Simulation summary

| formula | space group | system | functional | volume of the crystal at 900 K from ab initio molecular dynamics [Å^3/atom] |
|---|---|---|---|---|
| BaW₆Br₃Cl₁₁ | #146 | temperature: 900, phases: crystal | r²SCAN | 33.94 |